Calculated properties

crystal & space group & system & method & result \\
\hline
SnSi2Ge3 & P3m1 & (11-20) slab, 6.1 Å film with H-terminated surfaces & PBEsol & ionisation energy 4.4 eV \\
NbCu & P63/mmc & (11-20) surface, 8.0 Å film & PBE & E_vac − E_F 4.8 eV \\
Sr2HfTiO6 & I4/m & - & PBEsol & cell parameter a 5.599 Å; unit-cell edge length c 8.050 Å \\
MoGeSi & Cmmm & (010) surface, 8.1 Å film & MACE-MPA-0 (machine-learned potential) & surface energy 1.7 J m-2 \\